Calculated properties

Within HSE, hexagonal GaZnIr(10-10) surface (space group P-62m) (20.5 Å slab) is found to have a calculated band gap of 0.0 eV. Within GGA-PBEsol, LiLa2NbO6 (space group P21/c) is found to have an E<sub>f</sub> of -3.1 eV/atom. Within HSE, a (100) film of GaAuMg<sub>6</sub> (~7 Å thick ({110} of the parent tetragonal lattice), outermost Mg replaced by Al) is found to have an E<sub>vac</sub> − E<sub>F</sub> of 4.3 eV. rhombohedral AlZn<sub>2</sub>Y<sub>4</sub>Mg (space group R-3m) was studied in GGA-PBEsol, where its wavenumber of the lowest-lying optical phonon at the Brillouin zone centre (negative if imaginary) equals 80.29 cm-1. hexagonal Sc<sub>2</sub>N(11-20) surface (space group P6<sub>3</sub>mc) (9.6 Å slab) was studied in optB88-vdW (remark: doubtful: it includes the strain energy of another functional's geometry), where its surface energy γ equals 1.9 J m⁻². GaAlSb2 (space group C222) was studied in r²SCAN, where its unit cell dimension a equals 3.139 angstrom, its lattice parameter b equals 7.727 angstrom and its c equals 7.741 angstrom. Within GGA-PBEsol, a neutral missing vanadium atom (6-fold site) in hexagonal V<sub>3</sub>C<sub>2</sub>Si (space group P6<sub>3</sub>/mmc) (simulation box of 48 atoms) is found to have an electronic density of states near the Fermi level (within about 0.4 eV) of 0.622 states/eV per atom. Within r²SCAN, a Hf dopant on a Zr site (site 1 of 2) in orthorhombic NiZrSi (space group Imm2) (1 of 8 replaced) is found to have a ΔE<sub>sub</sub> of 0.1 eV. hexagonal Ta<sub>4</sub>CN<sub>3</sub> (space group P-6m2) was studied in HSE, where its electronic density of states near the Fermi level (within about 0.2 eV) equals 0.260 states/eV per atom. A neutral Y vacancy in YRh4CuGa2 (space group P4/mmm) (32-atom cell) was studied in r²SCAN, where its electronic density of states near the Fermi level (within about 0.4 eV) equals 0.633 states/eV per atom. Within r²SCAN, an In dopant on a W site in MoPt2-type Pt<sub>2</sub>W (1 of 9 replaced) is found to have a ΔE<sub>sub</sub> of 0.4 eV. Within PBEsol+D3(BJ), a Sb dopant on a Sn site (next to 5 S and 1 Te) in monoclinic Sn<sub>4</sub>S<sub>6</sub>SeTe (space group Cm) (1 of 8 replaced) (remark: doubtful: it includes the strain energy of another functional's geometry) is found to have a ΔE<sub>sub</sub> of 0.9 eV.